Crystal & Space group & Theory & Lowest E_f (antisite pair) [eV] \\
\hline
Ac4Pt3Te & P63/mmc & r²SCAN & 0.26 \\
tetragonal Al2MoO6 & P4_2/mnm & r²SCAN & 1.24 \\